Computed values

NaAu3ZrTe4 (space group Ima2) was studied in Hartree-Fock, where its theoretical band gap equals 5.4 eV. Mg3WPd12 (space group P4/mmm) was studied in PBEsol, where its density of states within about 0.4 eV of the Fermi level equals 0.723 states/eV per atom. Within HISS, TlInF6 (space group R-3) is found to have a theoretical band gap of 5.6 eV. FeBi2F8 (space group C2/m) (+1.5% biaxial strain in (001), no Poisson relaxation) was studied in r2SCAN+rVV10, where its net moment equals 0.4 μB per atom. Li2Ta2SeTe3 (space group P3m1) was studied in MACE-MPA-0 (machine-learned potential), where its shear modulus (Hill average) equals 35.48 GPa, its Young's modulus (Hill average) equals 87.89 GPa, its elastic constant C11 equals 108.9 GPa, its elastic constant C12 equals 31.12 GPa, its elastic constant C13 equals 33.18 GPa and its elastic constant C33 equals 92.92 GPa. Within PBEsol+DMFT, WFeIr2 (space group P4/mmm) is found to have a largest lasting moment of a d shell in the paramagnet of 0.339 μB, a largest instantaneous moment of a d shell of 1.813 μB and a mass enhancement of the quasiparticles of 1.291. In2BiSe (space group R-3m) (in the unit cell of In2BiTe) was studied in LDA, where its elastic Debye temperature equals 154.2 K. rock-salt indium monoarsenide was studied in LDA, where its bulk modulus equals 76 GPa. As measured, InAs (Fm-3m) has a bulk modulus of 40.6 GPa (rock-salt, high-pressure phase, extrapolated to zero pressure, EDXD). Within r2SCAN, Ir8Li3ZnGe4 (space group I4/mmm) (remark: without LO-TO splitting) is found to have a top optical phonon of 475 cm⁻¹. Within HISS, ordered Ga0.5Al0.5Sb (space group P3m1) is found to have a theoretical band gap of 1.2 eV. Within PBEsol, cubic K2SnCl6 (space group Fm-3m) (-1.5% uniaxial strain along [110]) is found to have a density of 2.807 g/cm³, a mean distance to the nearest neighbour of 2.663 Å, a shortest distance from Sn to its first shell of neighbours of 2.434 Å, a longest distance from Sn to its first shell of neighbours of 2.441 Å and a mean transverse strain of 0.406 %. As measured, unstrained K2SnCl6 (cubic, Fm-3m) has a density of 2.71 g/cm³. Within SOGGA, V5C3P2 (space group R-3m) is found to have an energy of formation of -0.7 eV per atom. Zr4SSe6Te (space group P3m1) was studied in r2SCAN+D3(BJ), where its bulk modulus equals 33 GPa. Hf6Co4Cu5Au (space group Amm2) (at 16 GPa) was studied in PET-MAD-S 1.6 (machine-learned potential), where its volume equals 14 Å³ per atom. Li2HfZr3N6 (space group Cm) (at a pressure of 4 GPa) was studied in HSE06, where its theoretical smallest direct gap equals 2.871 eV. Within GLLB-SC, Si2H2Cl4 (space group P21/c) (at a pressure of 4 GPa) is found to have a theoretical smallest direct gap of 6.950 eV.